DFT results

Calculations on tetragonal BaLi₂P₂ (space group I4/mmm, No. 139) with r²SCAN yield a density of 3.54 g/cm³, an energy above competing phases of -22 meV/atom and a cohesive energy of 3.39 eV/atom.

With r2SCAN+rVV10, we obtain for orthorhombic Hg₃Tl₂S₄ (space group Ibam, No. 72) a net moment of 0.00 μB/atom.

With r²SCAN, we obtain for tetragonal Al₅CuTi₂ (space group P4/mmm, No. 123) a bulk modulus of 122 GPa.

Calculations on tetragonal FeNaSe₂ (space group I4̄2d, No. 122) with r²SCAN yield an energy of formation of -0.77 eV/atom.

Calculations on Be2VN3 (space group P-3m1) with r²SCAN yield a density of 3.82 g/cm³, a cohesive energy of 5.41 eV/atom and a states at Fermi level of 0.071 per eV per atom.

With r2SCAN+U, we obtain for K6Mn2Mo5O20 (space group P1) an energy of formation of -2.11 eV/atom.

With r²SCAN, we obtain for tetragonal AlGaMn (space group P4/nmm, No. 129) a density of 5.64 g/cm³, an energy above competing phases of 51 meV/atom, a cohesive energy of 3.40 eV/atom and a states at Fermi level of 0.35 per eV per atom.

In the lab, TlBr (Pm-3m) shows a smallest direct gap of 3.02 eV. Calculations on tetragonal thallium monobromide (space group I4₁md, No. 109) with HSE yield a calculated least direct gap of 3.35 eV.